Crystal & Space group & Case & Theory & Remark & Result \\
\hline
BaS & P6_3/mmc & uniaxial [1-100] strain of +2.4%, laterally clamped & PBE & - & strain energy per atom 4.052 meV/atom; uniaxial stress σ (positive in tension) 1.616 GPa \\
Sr2HfTiO6 & C2/m & - & r2SCAN & doubtful & conduction-band effective mass 0.78 m₀ \\
InGa3Al2Sb6 & Cm & - & revTPSS & doubtful: the gap is so narrow that the bands may be inverted & conduction-band effective mass 0.05 m₀ \\
Sn3SSe5 & R3 & -1.5% biaxial strain in the (0001) plane & PBE+D3(BJ) & - & hole effective mass mh* harmonically averaged over directions 0.452 m₀; strain energy per atom 4.331 meV/atom; average in-plane normal stress (+ tensile, − compressive) -1.875 GPa \\
CoW & Pmma & - & RPBE & - & E_form 0.10 eV/atom \\
Y3Sc2InN6 & P3m1 & - & PET-OMAD-S (machine-learned potential) & - & bulk modulus K 174 GPa \\
Ca2SnVO6 & P4/mmm & - & PET-OMat-S (machine-learned potential) & - & volume 12.5 Å3/atom \\
PbFe2TiO6 & R3 & +1% biaxial strain parallel to (0001) & PBE0 & - & calculated smallest direct gap 3.321 eV; maximum local spin moment 4.133 Bohr magnetons \\